{"formula": "orthorhombic nickel monosilicide", "sg": "Pnma", "case": "I_i center, I takes a site of Si and pushes that atom out, under 1 bar of I2, if no compound forms", "xc": "PBEsol on rescaled r2SCAN geometries", "remark": "not checked against measurements; the lowest interstitial has a host atom off its site, which may take a high barrier to reach; the small cell strains the interstitial, raising its energy", "log10 of the iodine solubility (atoms per host atom) at 100 °C": -89.6, "log10 of the iodine solubility (atoms per host atom) at 400 °C": -51.8, "log10 of the iodine solubility (atoms per host atom) at 800 °C": -34.3}